Simulation summary

regular Si–O bond near the interface between amorphous SiO$_2$ and amorphous Al$_2$O$_3$ on top of it, 0.4 Å into the amorphous Al2O3 from interface 1, total charge 0, reaction: Si-O + H2 → Si-H + H-O; r²SCAN+rVV10 (remark: one path at one site in one model; not checked against measurements); energy of the reaction-path starting point relative to the neutral site and H$_2$ at infinite separation -0.05 eV; E$_{FS}$ − E(site⁰) − E(H$_2$, gas) 0.80 eV
vacant Ge site near the boundary between Al$_2$O$_3$ and a Ge(001) substrate, Ge region, 7.6 Å from its upper (001) boundary with Al$_2$O$_3$ (interface no. 1), 4 Ge in the site's first coordination shell; r2SCAN (remark: one site in one model; one charge is only metastable; includes a wider rearrangement of the stack; a nearby site is lower; a lower state of another sort isn't counted; not converged with the cell's size; the same calculation in HSE06 missed its lab check); ε(-3/-4) − E$_{VBM}$, Ge 0.72 eV
alpha-quartz SiO2 (P3221), As on Si's site next to Hf on Si's site, charge 0, spin 1/2, about C1 symmetry, nucleus: As with 4 O at 1.72 to 1.86 Å, part of the defect and with the most spin; PBEsol on HSE06 geometries (remark: this charge is never the stable one; the isotropic part lacks core polarization; in a test radical the isotropic part was over 25% off the all-electron value); isotropic hyperfine coupling to arsenic-75 3769 MHz; ⁷⁵As anisotropic HFCC (A∥ − A$_{iso}$)/2 84.9 MHz
non-crystalline Ga-Zn oxide of metal composition Ga:Zn = 2:1, Ga atom (bonded to 4 O at 1.80 to 1.87 Å), quenched, defect-free, sample ID 5; LAK on r²SCAN geometries (remark: such values missed their lab check; a learned potential made the glass); ⁷¹Ga NMR quadrupolar coupling parameter C_Q -14.3 MHz
the reactant complex of the gas-phase protolysis AlF3 + CH3CH2OH → Al(CH3CH2O)F2 + HF, singlet; ωB97M-V//ωB97X-D3(BJ) (remark: not checked against measurements); relative enthalpy at 298 K (vs. separated reactants) -147.7 kJ/mol
GaAl3P4 (P-43m), interstitial Cr, an ordered alloy; HSE06 (remark: a lower state may be missing; a less sure level; a charge may not be stable; this method missed its lab check on levels); photoluminescence linewidth at 300 K for recombination of a conduction-band electron with the defect in charge state +2 0.25 eV
wurtzite AlN (P63mc), Ti on Al's site next to interstitial H, charge -1, spin 1/2, about Cs symmetry, nucleus: Ti with 1 H at 1.73 Å and 4 N at 1.99 to 2.13 Å, part of the defect and with the most spin; DD-PBE0 on HSE06 geometries (remark: transition-metal guests' couplings missed their lab check; much of the isotropic part may be the PAW potential's error; the orbital term is left out, and may be large); isotropic HFCC of titanium-47 35.7 MHz
bare Rh(111), band of the wag of NH2 bonded to N and Rh (mixed with the bend of NH bonded to N and two Rh; one mode per cell) at the reacting site after the step N2H4 → NHNH2* + H* (N2H4 dissociates at a bond to H), 1.0 nm² cell; r²SCAN+rVV10 (remark: the product may have lower forms); fraction of the band's vibrational character from the assigned motion 70 %
CH$_3$N(ads) → CH$_3$(ads) + N(ads) on Al-terminated D023-ZrAl$_3$(110); r²SCAN+rVV10//rev-vdW-DF2 (remark: the same calculation in rev-vdW-DF2 missed its lab check); reaction barrier measured from the adsorbed reactant 1.69 eV
non-crystalline Ga-Zn oxide of metal composition Ga:Zn = 5:1, Ga atom (bonded to 4 O; 3.95 Å from the defect) at interstitial H (charge +1; as a hydroxyl; nearest metals Ga at 2.4 Å, Ga at 2.4 Å, Ga at 2.5 Å, Ga at 2.9 Å and Zn at 3.1 Å); r2SCAN (remark: not checked against measurements; a learned potential made the glass; without the cell's charged background, about 0.2 eV higher per unit of positive charge; with the core hole its sign may differ); Ga 1s XPS binding energy shift (initial-state approximation) referenced to the mean of all Ga sites in the defect-free film 0.54 eV; Ga 1s BE shift (initial state only, same atom, defective minus pristine) 0.18 eV
amorphous In-Ga-Zn oxide (In:Ga:Zn = 1:3:6), Zn atom (with a share of the trapped electrons; neighbours O at 1.99, 2.05 and 2.05 Å; nearest metal Zn at 2.51 Å; 4.37 Å from the defect) at interstitial H (charge -1; as a hydroxyl; nearest metals Zn at 2.5 Å, Ga at 2.5 Å, Zn at 2.5 Å, Ga at 2.7 Å and Zn at 3.0 Å); r2SCAN (remark: such values missed their lab check; a learned potential made the glass; metals trap two of the electrons, and in HSE06 such forms are almost never as stable as charge +1; includes a lasting rearrangement of the glass); ⁶⁷Zn quadrupole coupling C_Q (eQV_zz/h) 6.9 MHz; EFG asymmetry parameter η 0.42
hydroxylated monoclinic HfO2(001), with 7.6 bridging OH per nm², then modified (OH replaced by Cl: 0.9 per nm²), recoil ejection of Cl from the surface, single trajectory, topmost Cl bonded to 2 Hf atoms of the slab and given 6.525 eV of kinetic energy along the outward normal, 1.06 nm² supercell, T = 0 K; r²SCAN molecular dynamics; magnetic moment from the spin density inside the Cl's atomic spheres at a simulation time of 8.8 fs 0.00 Bohr magnetons; magnetic moment from the spin density inside the Cl's atomic spheres at a simulation time of 17.8 fs 0.00 Bohr magnetons; magnetic moment from the spin density inside the Cl's atomic spheres at a simulation time of 28.3 fs 0.00 Bohr magnetons; magnetic moment from the spin density inside the Cl's atomic spheres at a simulation time of 38.8 fs 0.00 Bohr magnetons; magnetic moment from the spin density inside the Cl's atomic spheres at a simulation time of 50.8 fs 0.00 Bohr magnetons; magnetic moment from the spin density inside the Cl's atomic spheres at a simulation time of 62.8 fs 0.00 Bohr magnetons
wurtzite ZnO(0001) slab between two IrAl(110) contacts held at equal potential, 8 cation layers thick, CsCl-type IrAl strained to match the film, abrupt interfaces, single domain; PBEsol with a finer k-mesh on r²SCAN+rVV10 geometries (remark: the same calculation in HSE06 missed its lab check; the electrode is strained by up to 6.5%; an electrode reconstructed; a band edge is near the Fermi level in r2SCAN+rVV10, so carriers may spill into the film); n-type Schottky barrier with polarisation pointing away from the interface -0.62 eV; electron Schottky barrier height with polarization pointing toward the interface -0.33 eV; hole Schottky barrier height with polarization pointing away from the interface 1.32 eV; hole barrier height for polarization directed toward the interface 1.04 eV
the reaction WH2Cp2(g) + 4/17 (CH3)3CNH2(g) → W(s) + 62/17 CH3CCH(g) + 2/17 N2(g); CCSD(T) with measured sublimation enthalpies; ΔH$_{rxn}$(298 K) 4.54 eV
Br adsorbed on clean InP(110), coverage 10.9 nm⁻², reaction HBr(g) → Br(surface) + 1/2 H2(g), 1.47 nm² surface cell; rev-vdW-DF2//r²SCAN+rVV10 (remark: r2SCAN+rVV10 missed its lab check on metals; a rebuilt layer, which a real surface needn't reach); avg. reaction energy, zero to current coverage -0.86 eV
reaction NiCp(NO)* → Ni(NO)* + (Cp)* on Ni(111); harmonic transition-state theory on r²SCAN+rVV10//rev-vdW-DF2 (remark: the same calculation in rev-vdW-DF2 missed its lab check on barriers; a ligand is bound by another atom than usual; only an estimate, as no saddle converged); log10 of the backward rate constant in site⁻¹ s⁻¹ at 300 °C and unit coverages 5.7